With LAK on r2SCAN geometries, we obtain for a Ga atom (bonded to 5 O; 2.61 Å from the defect) at interstitial H (charge -1; as H on metal; nearest metals Ga at 1.7 Å, In at 1.7 Å, Ga at 2.6 Å, In at 2.9 Å and In at 3.4 Å) in In-Ga-O in the amorphous phase (In:Ga at. ratio 3:1) (remark: such values missed their lab check; a learned potential made the glass; usually not the lowest form at this charge; includes a lasting rearrangement of the glass) a ⁷¹Ga quadrupole coupling C_Q (eQV_zz/h) of 12.7 MHz.

Calculations on a Ga atom (with a share of the trapped electrons; neighbours O at 1.85, 1.86 and 1.97 Å; nearest metal Ga at 2.67 Å; 1.67 Å from the defect) at an O vacancy (charge 0; the missing O was bonded to 2 Ga and 1 Zn; nearest metals Ga at 1.6 Å, Ga at 1.7 Å, Zn at 2.6 Å, Ga at 3.3 Å and Zn at 3.5 Å) in InGaZnO4 (amorphous, low density, 5.24 g/cm³) with HSE06 on r2SCAN geometries (remark: such values missed their lab check; a learned potential made the glass) yield a ⁷¹Ga quadrupole coupling C_Q (eQV_zz/h) of 10.0 MHz and an electric field gradient asymmetry parameter of 0.20.